We ran PBEsol+D3(BJ) on the (100) facet of Ga2AlN2P in Imm2, orthorhombic (6.8 Å slab) and found that its ionization energy is 5.46 eV.
We ran LMBJ on LiCu2TaS4 in P-42m, tetragonal (remark: doubtful) and found that its harmonic mean of the directional hole effective masses is 1.156 m0.
When a sheet of In2SSeTe is calculated with r2SCAN, the a-axis length is 4.043 Å, the b is 4.062 Å and the thickness t measured between outermost atomic centres is 6.812 Å.
We ran HSE06 on a neutral He interstitial in strontium oxychloride in P6_3mc, hexagonal (44-atom simulation cell) and found that its calculated largest gap near EF is 6.171 eV and its calculated E_LUMO − E_HOMO is 6.171 eV.
When the (110) facet of Ni4Si in I4/m, tetragonal (7.7 Å slab) is calculated with HSE06, the WF is 4.28 eV.
We ran LDA on substitutional Se on the S site in c-titanium(IV) sulfide (with 3.12% selenium) and found that its calculated E_LUMO − E_HOMO is 0.000 eV.
We ran LMBJ on substitutional Cl on the O site in BaP2O4H4 in Ccce, orthorhombic (substituted fraction x = 1/16) and found that its net spin magnetization integrated over the cell is 1 Bohr magnetons and its largest atomic spin magnetic moment is 0.358 Bohr magnetons.
We ran PBEsol on TaVW4 in P4/mmm, tetragonal and found that its mean density of states in a window of roughly ±0.2 eV centred on EF is 0.403 states/eV per atom, its Voigt–Reuss–Hill shear modulus is 126.7 GPa, its isotropic Young's modulus in the Voigt–Reuss–Hill (VRH) scheme is 330.6 GPa, its stiffness matrix element C11 is 488.7 GPa, its stiffness matrix element C12 is 175.8 GPa and its stiffness matrix element C13 is 184.4 GPa.
We ran r2SCAN on RuIr2Co in I-4m2, tetragonal and found that its mean density of states in a window of roughly ±0.4 eV centred on EF is 1.188 states/eV per atom.
When a neutral Br vacancy defect (4-fold site) in potassium tribromide in R-3m, rhombohedral (32-atom simulation cell) is calculated with LDA, the calculated largest gap near EF is 1.155 eV and the calculated E_LUMO − E_HOMO is 0.463 eV.
We ran rVV10 on a neutral Te vacancy defect (site 5 of 5) in Mo2V2S3Te5 in P3m1, trigonal (36-atom cell, chemical potentials of the pure elements) and found that its E_form is 0.50 eV.
We ran PBEsol on Ba4Ga6Al8SiGe in I-42m, tetragonal and found that its volume per atom is 22.0 Å^3/atom.
We ran PBEsol on TaTi3Ru4 in Im-3m, cubic and found that its volume per atom is 14.5 Å^3/atom.
When neutral antisite Sn on the Se sublattice (next to 2 In and 2 Sn) in In3Sn3Se8 in R-3m, rhombohedral (28-atom cell, chemical potentials of the pure elements) is calculated with PBEsol, the E_form is 0.22 eV.
When GaAl4PSb4 in Imm2, orthorhombic is calculated with r2SCAN, the me* is 0.17 m0.
When the (101) facet of Ir2AuSi2 in I4/mmm, tetragonal (10.4 Å slab) is calculated with HSE06 (remark: doubtful: it includes the strain energy of another functional's geometry), the specific surface energy is 2.12 J/m2.
We ran AM05 on Sc2Zr6SO in Fm-3m, cubic and found that its volume per atom is 20.4 Å^3/atom.
We ran r2SCAN+SOC on a neutral He interstitial in Zn3Ga3Al in R-3, rhombohedral (28-atom cell, chemical potentials of the pure elements) (remark: doubtful: it includes the strain energy of another functional's geometry) and found that its E_form is 1.88 eV.
When the (110) facet of Y2SbTe in P4/mmm, tetragonal (18.3 Å slab) is calculated with r2SCAN+SOC (remark: doubtful), the mean density of states in a window of roughly ±0.2 eV centred on EF is 0.346 states/eV per atom.
When substitutional S on the P site (9-fold site) in CaRu6P4 in P-6m2, hexagonal (substituted fraction x = 1/12) is calculated with PBEsol, the ΔE_sub is 1.31 eV.
We ran HSE12 on calcium metavanadate in C2/c, monoclinic and found that its me* is 2.33 m0.
When a neutral Li-on-Cu antisite in Li5CuO4 in C2/m (40-atom cell, from the pure elements) is calculated with SevenNet-0 (machine-learned potential), the E_form is 0.13 eV.
When a neutral Ti-on-Zr antisite (site 2 of 2) in a sheet of Zr2TiPdTe8 (36-atom cell) is calculated with HSE06, the calculated E_LUMO − E_HOMO is 0.000 eV.
When CoCrP2 in Pmc2_1, orthorhombic is calculated with PBEsol, the longitudinal wave velocity of the polycrystalline aggregate is 7.789 km/s, the transverse sound velocity vt of the polycrystalline aggregate is 4.549 km/s and the Debye temperature ΘD from the average sound velocity is 665.8 K.
When Ti6SiC2 in P-6 is calculated with r2SCAN, the mean density of states in a window of roughly ±0.4 eV centred on EF is 0.557 states/eV per atom and the mixing energy relative to Ti2Si and Ti2C in the P-62m structure is -19.98 meV per atom.
We ran r2SCAN on Ba2Sr3Pd in Immm, orthorhombic and found that its volume per atom is 51.1 Å^3/atom.
When Cu2CdSnTe4 in I-42m, tetragonal is calculated with LDA, the calculated largest gap near EF is 0.415 eV and the calculated E_LUMO − E_HOMO is 0.000 eV.
We ran r2SCAN on Ca3Cu4 in R-3, rhombohedral and found that its mean density of states in a window of roughly ±0.4 eV centred on EF is 0.447 states/eV per atom.
When Mg4Zn3NiO8 in P3m1, trigonal is calculated with PBEsol, the magnetic moment is 0.13 μ_B/atom.
When the (11-20) facet of BaVRuO6 in P312, trigonal (5.1 Å slab) is calculated with HSE12 (remark: not the ground state), the magnetic moment is 0.11 μ_B/atom.
When Pd8TaIn7 in Fd-3m (far pair) is calculated with SOGGA, the mean density of states in a window of roughly ±0.4 eV centred on EF is 0.512 states/eV per atom.
We ran HSE06 on a neutral Sr vacancy defect in Sr2Ir3Rh in R-3m, rhombohedral (24-atom simulation cell) and found that its mean density of states in a window of roughly ±0.4 eV centred on EF is 0.602 states/eV per atom.